First-principles data

HSE12s run on tetragonal Al5 Cu1 Ir1 Ni3 (space group #99), neutral nickel vacancy (V_Ni) (next to 8 Al), 40 atoms/cell finished: density of states within about 0.4 eV of the Fermi energy = 0.233 states/eV per atom
PBEsol run on hexagonal C2 Ge1 Nb4 Sb1 (space group #187), neutral native antimony interstitial (Sb_i), 32 atoms/cell finished: density of states within about 0.4 eV of the Fermi energy = 0.474 states/eV per atom
PBEsol run on rhombohedral Al1 Ba1 Sr1 Zn1 (space group #160) finished: density of states within about 0.4 eV of the Fermi energy = 0.990 states/eV per atom
r2SCAN+rVV10 run on 2H-NbS2 (space group #194) finished: density of states within about 0.4 eV of the Fermi energy = 0.689 states/eV per atom
HISS run on tetragonal Ge1 Ta1 Y1 (space group #139) finished: density of states within about 0.4 eV of the Fermi energy = 0.617 states/eV per atom
optB88-vdW run on tetragonal Hf2 Ir1 Ni3 Si4 (space group #115), aluminum-on-nickel substitution (Al_Ni) (8-fold site), 1 out of 12 finished: density of states within about 0.4 eV of the Fermi energy = 0.368 states/eV per atom
r2SCAN+SOC run on triclinic C4 Hf1 Nb5 (space group #2) finished: density of states within about 0.4 eV of the Fermi energy = 0.407 states/eV per atom
r2SCAN run on V3GaC2 (space group P63/mmc), neutral Ga vacancy, 48-atom cell finished: density of states within about 0.4 eV of the Fermi energy = 0.541 states/eV per atom
MS0 run on hexagonal Al1 Ga2 N2 P1 (space group #186), neutral nitrogen vacancy (V_N) (next to 1 Al and 3 Ga), 36 atoms/cell finished: density of states within about 0.4 eV of the Fermi energy = 0.113 states/eV per atom
r2SCAN+rVV10 run on tetragonal ordered Hf0.6Ti0.4N (space group #139), lead-on-hafnium substitution (Pb_Hf) (site 2 of 2), 1 out of 15 finished: density of states within about 0.4 eV of the Fermi energy = 0.382 states/eV per atom
HSE06 run on monoclinic Mo3 Se7 Ta1 Te1 (space group #8) finished: density of states within about 0.4 eV of the Fermi energy = 0.268 states/eV per atom
r2SCAN run on tetragonal Pd1 Ta8 (space group #139) finished: density of states within about 0.4 eV of the Fermi energy = 0.815 states/eV per atom